[PBEsol ΔSCF on r2SCAN+rVV10 geometries] bare (-111) surface of monoclinic HfO2, surface Hf atom (bonded to 6 O and H; 0.8 Å below the adsorbate-free surface's top heavy atom; one of 2 alike) beside reacted trisilylamine (split into SiH3 (on O) and H6NSi2 (on Hf)), 0.76 nm⁻² coverage (remark: its lab check passed, but had no case like this; other products may be lower; less sure for a transition metal in a compound): Hf 4f7/2 CLS relative to the substrate component = -0.14 eV